Simulation summary

Formula  System  Theory  Remark  Result
hydroxylated α-cristobalite SiO₂(101) with 4.9 single silanols per nm²  reaction O-ZnCl* + Sb(SiMe3)3 → O-Zn(Sb(SiMe3)2)* + SiMe3Cl (ligand swap with a co-reactant; following O-H* + ZnCl2 → O-ZnCl* + HCl; the grafted Zn is bonded to one O and one OH of the surface), 1.63 nm² slab cell  r2SCAN+rVV10  -  zero-point correction to the activation barrier (from the adsorbed state) -0.01 eV; zero-point correction to the transition-state energy (relative to the separated reactants) -0.02 eV; zero-point correction to the adsorption energy before reaction -0.01 eV; zero-point correction to the reaction energy (from the separated reactants to the separated products) 0.00 eV
(111) face of β-PbF₂  ligand transfer F* + SiHCl(CH3)2 → Cl* + SiHF(CH3)2, which hands Cl to a top Pb atom (originally bonded to 7 F), lateral cell area of 1.35 nm²  r2SCAN+rVV10  -  zero-point correction to the activation barrier (from the adsorbed state) -0.01 eV; zero-point correction to the transition-state energy (relative to the separated reactants) 0.03 eV; zero-point correction to the adsorption energy before reaction 0.03 eV
otherwise unpassivated GaAs(110) surface  reaction C2H5* + H* → C2H6(g) (recombinative desorption) at two bonded surface atoms (Ga-C2H5 and As-H), 1.35 nm² slab cell  r2SCAN+rVV10  -  zero-point correction to the activation barrier -0.07 eV; zero-point correction to the reaction energy (to the separated products) 0.06 eV
β-Si3N4(0001) with 6.0 NH2 and 6.0 NH per nm²  reaction N-Ta(NtBu)(NEt2)2* + NH3 + NH3 → N-Ta(NtBu)(NH2)(NEt2)* + HNEt2 + NH3 (co-reactant's ligand exchange; following N-H* + Ta(NtBu)(NEt2)3 → N-Ta(NtBu)(NEt2)2* + HNEt2; the grafted Ta is bonded to one NH of the surface), 1.50 nm² cell  r2SCAN+rVV10  -  zero-point correction to the activation barrier (from the adsorbed state) -0.07 eV; zero-point correction to the transition-state energy (relative to the separated reactants) 0.05 eV; zero-point correction to the co-adsorption energy of both molecules before reaction 0.12 eV; zero-point correction to the reaction energy (from the separated reactants to the separated products) 0.06 eV
adsorbate-free rutile-type TiO₂(110)  ligand transfer O* + SiF4 → O-SiF3* + F*, which hands F to a top Ti atom (originally bonded to 5 O), lateral cell area of 1.15 nm²  r2SCAN+rVV10  sensitive to the slab's thickness  zero-point correction to the activation barrier (from the adsorbed state) -0.01 eV; zero-point correction to the transition-state energy (relative to the separated reactants) 0.01 eV; zero-point correction to the adsorption energy before reaction 0.03 eV; zero-point correction to the reaction energy (from the separated reactants to the product) 0.03 eV
bare InP(111)A(2×2) slab  reaction CCl4(g) → CCl3* + Cl* (dissociative adsorption; CCl3 goes to the P atom and Cl to the In atom) at two bonded surface atoms (bare In and bare P), 1.80 nm² slab cell  r2SCAN+rVV10  -  zero-point correction to the activation barrier (from the adsorbed state) -0.03 eV; zero-point correction to the transition-state energy (relative to the separated reactants) -0.02 eV; zero-point correction to the adsorption energy before reaction 0.01 eV; zero-point correction to the reaction energy (from the separated reactants to the product) 0.01 eV
clean (111) surface of Pt  reaction SiH2Cl* → SiH2* + Cl* (further dissociation; following SiH2Cl2 → SiH2Cl* + Cl*; the grafted Si is bonded to one Pt of the surface), 1.07 nm² slab cell  r2SCAN+rVV10  its electronic state is in doubt  zero-point correction to the activation barrier -0.03 eV; zero-point correction to the reaction energy -0.03 eV
hydroxylated wurtzite ZnO(10-10), with 3.0 terminal OH, 3.0 bridging OH and 3.0 H2O per nm²  reaction O-H* + Zr(NMe2)4 → O-Zr(NMe2)3* + HNMe2 (first ligand exchange), 1.34 nm² cell  r2SCAN+rVV10  the saddle covers only a later part of the step  zero-point correction to the activation barrier (from the start of the path) 0.01 eV; zero-point correction to the transition-state energy (relative to the separated reactants) 0.08 eV